Q: What does r2SCAN meta-GGA give for a pair made of a Ge dopant on a Si site and a missing N atom in beta-Si3N4 (charge -3, on the N site with 3 Si at 1.73 to 1.74 Å, atom: N with 2 Si at 1.66 Å and 1 Ge at 2.24 Å, 1.9 Å from the defect)?
A: The Bader charge of N (ground state) is -2.17 e and the change in the Bader charge of N (from the perfect crystal) is 0.16 e.